compound; space group; method; result
AlBN2; P-6m2; rev-vdW-DF2; E_f -0.5 eV per atom
ZrGeSi; C2/c; WC; calculated band gap Eg 0.0 eV